Computed values

orthorhombic TiMo2Al9 intermetallic in Fmmm; DFT-HSE06; bulk elastic modulus 140 GPa
cubic SrMgAgBi intermetallic in F-43m; DFT-PBEsol; bulk elastic modulus 42 GPa
monoclinic ScYNa2Se3S in Pm; DFT-HSE06; bulk elastic modulus 45 GPa
Mg5CdTeS2Se3 in Pmm2; DFT-PBEsol; bulk elastic modulus 66 GPa
rhombohedral magnesium zinc telluride (MgZn6Te7) in R3m; PET-OMat-S (machine-learned potential); bulk elastic modulus 39 GPa
LiAg4H5 in I4/m; DFT-PBEsol; bulk elastic modulus 68 GPa
monoclinic rubidium silver indium fluoride (RbAgInF6) in C2; PET-MAD-S 1.6 (machine-learned potential); bulk elastic modulus 26 GPa
rhombohedral Ge2Sb2S2Te3 in R3m; rev-vdW-DF2; bulk elastic modulus 34 GPa
LiAlSe2 in P-4m2; PET-MAD-S 1.6 (machine-learned potential); bulk elastic modulus 42 GPa
orthorhombic ordered HgS0.2Te0.8 in Imm2; PET-OMAD-S (machine-learned potential); bulk elastic modulus 42 GPa
tetragonal BaCaMg intermetallic in I4mm; DFT-PBEsol; bulk elastic modulus 17 GPa
tetragonal hafnium tin sulfide (HfSnS4) in I-4; PET-MAD-S 1.6+D3(BJ) (machine-learned potential); bulk elastic modulus 16 GPa
tetragonal gold cadmium iodide (Au2CdI4) in I-42m; DFT-PBEsol; bulk elastic modulus 16 GPa
Ti3In5 in Pmmm; DFT-HSE06; bulk elastic modulus 95 GPa
monoclinic lanthanum bismuth oxide (La3BiO3) in C2/m; MACE-MPA-0 (machine-learned potential); bulk elastic modulus 74 GPa
tetragonal lithium copper scandium telluride (LiCuSc2Te4) in I-42m; SevenNet-0 (machine-learned potential); bulk elastic modulus 35 GPa
monoclinic ZnHg2MgTe3S in Cm; PET-OMat-S (machine-learned potential); bulk elastic modulus 39 GPa
SrMn2NAs in Cmcm; SevenNet-l3i5 (machine-learned potential); bulk elastic modulus 60 GPa
trigonal gallium aluminum nitride (GaAl5N6) in P31m; PET-OMAD-S+D3(BJ) (machine-learned potential); bulk elastic modulus 199 GPa
monoclinic TiRhAg intermetallic in C2/c; PET-OMat-S (machine-learned potential); bulk elastic modulus 153 GPa
trigonal scandium aluminum silicide (ScAl2Si2) in P-3m1; DFT (LDA); bulk elastic modulus 90 GPa
Fe3GaN in Pm-3m; DFT-r2SCAN; bulk elastic modulus 276 GPa
monoclinic ZrMnAu4 intermetallic in C2/m; SevenNet-l3i5 (machine-learned potential); bulk elastic modulus 124 GPa
hexagonal NbCu2Al intermetallic in P6_3/mmc; DFT-PBEsol; bulk elastic modulus 166 GPa